DFT results

When Ag4Au5In [P4/mmm, #123] is calculated with r2SCAN meta-GGA, the EFG V_zz (In) is -4.58 ×10²¹ V/m², the η_Q(In) is 0.00, the size of the In NMR quadrupolar coupling C_Q is 85.4 MHz and the highest-frequency In NQR line is 14.2 MHz.
We ran r2SCAN+rVV10 on CsKSn2Sb2 [P3m1, #156] and found that its EFG V_zz (Cs) is -9.05 ×10²¹ V/m², its η_Q(Cs) is 0.00, its size of the Cs NMR quadrupolar coupling C_Q is 0.751 MHz, its highest-frequency Cs NQR line is 0.161 MHz, its EFG V_zz (K) is -0.56 ×10²¹ V/m² and its η_Q(K) is 0.00.
We ran r2SCAN+U on CoMn2Fe3(PO4)6 [P1, #1] and found that its EFG V_zz (Co) is 15.5 ×10²¹ V/m², its η_Q(Co) is 0.72, its size of the Co NMR quadrupolar coupling C_Q is 158 MHz and its highest-frequency Co NQR line is 31.9 MHz.
We ran r2SCAN+U on tavorite Li2FeV(PO4)2F2 and found that its EFG V_zz (V) is -6.67 ×10²¹ V/m², its η_Q(V) is 0.85, its size of the V NMR quadrupolar coupling C_Q is 8.39 MHz, its highest-frequency V NQR line is 1.66 MHz, its EFG V_zz (P) is -1.49 ×10²¹ V/m² and its η_Q(P) is 0.37.
When CaGaSn [P6_3/mmc, #194] is calculated with r2SCAN meta-GGA, the EFG V_zz (Ga) is 4.16 ×10²¹ V/m², the η_Q(Ga) is 0.00, the size of the Ga NMR quadrupolar coupling C_Q is 17.2 MHz, the highest-frequency Ga NQR line is 8.61 MHz, the EFG V_zz (Sn) is -8.13 ×10²¹ V/m² and the η_Q(Sn) is 0.00.
We ran r2SCAN+rVV10 on C10H6Br4Cl2CuN2 [C2/c] and found that its EFG V_zz (Cu) is -9.41 ×10²¹ V/m², its η_Q(Cu) is 0.56, its size of the Cu NMR quadrupolar coupling C_Q is 50.0 MHz, its highest-frequency Cu NQR line is 26.3 MHz, its EFG V_zz (N) is -5.07 ×10²¹ V/m² and its η_Q(N) is 0.26.
We ran r2SCAN meta-GGA on Ni5Ge [C2/m, #12] and found that its EFG V_zz (Ge) is -1.39 ×10²¹ V/m², its η_Q(Ge) is 0.63, its size of the Ge NMR quadrupolar coupling C_Q is 6.59 MHz and its highest-frequency Ge NQR line is 1.06 MHz.
We ran r2SCAN+U on β-cobalt orthosilicate and found that its EFG V_zz (Si) is 2.90 ×10²¹ V/m² and its η_Q(Si) is 0.12.